Computed values

formula, symmetry, case, theory, remark, result
Sb2RuAlO6, C2/m, -, DFT-PBEsol, -, density of states within about 0.2 eV of the Fermi level 0.344 states/eV per atom; spin polarisation near the Fermi level -21.04 %; largest spin moment on one atom 0.456 μB
Zn2Th, P6/mmm, applied [1-100]–[11-20] shear of +2.4%, rev-vdW-DF2, -, density of states within about 0.2 eV of the Fermi level 1.104 states/eV per atom
VInSrO4, I4mm, at a pressure of 2.5 GPa, DFT (r2SCAN), "doubtful: a missing or small moment may come from starting with too little spin, or none", density of states within about 0.2 eV of the Fermi level 0.279 states/eV per atom
NbTa2CN2, Pm, same cell size and shape as Ta2VCN2, DFT-PBEsol, -, density of states within about 0.2 eV of the Fermi level 0.225 states/eV per atom
Fe3Zn, Pm-3m, on the lattice of Fe3Ag, DFT (LDA), -, density of states within about 0.2 eV of the Fermi level 1.015 states/eV per atom; mean Fermi velocity 2.633 10⁵ m/s; spin polarisation near the Fermi level 8.33 %; shear modulus (Hill average) 45.19 GPa; Young's modulus (Hill average) 117.0 GPa; elastic constant C11 110.8 GPa
MoNbSSe3, P3m1, -, DFT-PBEsol, -, density of states within about 0.2 eV of the Fermi level 0.484 states/eV per atom
NiPd2Si6, I4/mmm, same cell size and shape as Co2NiSi6, DFT-PBE, -, density of states within about 0.2 eV of the Fermi level 0.279 states/eV per atom
WNbS2Se2, P3m1, -, DFT-PBE, -, density of states within about 0.2 eV of the Fermi level 0.463 states/eV per atom